1. FeLiO6Sr3 (space group No. 167): HSE calculated band-gap energy 2.7 eV
2. GeLa4Te3 (space group No. 65): r²SCAN+rVV10 color coordinate L* 59, CIELAB a* -1, CIE b* 1, CIELAB chroma C* 1
3. AsAu5Sr6 (space group No. 71): r²SCAN minimum Sr–Au interatomic distance 3.23 angstrom, minimum Sr–As interatomic distance 3.25 angstrom
4. SiV5 (space group No. 65): r²SCAN real part of the dielectric constant at a wavelength of 633 nm 5.2, Im(ε) at 633 nm 23